First-principles data

crystal  space group  theory  result
TlTa₂Se₄  P3̄m1, trigonal  PBEsol  ρph(300 K) along the most conductive axis 92.70 μΩ cm; ratio of the resistivity along the least conductive direction to that along the most conductive 4.53; 300 K nanowire resistivity for a square cross section 8 nm on a side 111.0 μΩ cm
ScCuSn  P6₃mc, hexagonal  PBEsol  ρph(300 K) along the most conductive axis 14.96 μΩ cm; ratio of the resistivity along the least conductive direction to that along the most conductive 2.77; phonon-limited electrical resistivity at 77 K from the Ziman formula 2.75 μΩ cm; temperature coefficient of the phonon-limited resistivity at 300 K 0.37 % per K; τ_Drude(300 K) 54.2 fs; ħω_p (PBEsol) 2.18 eV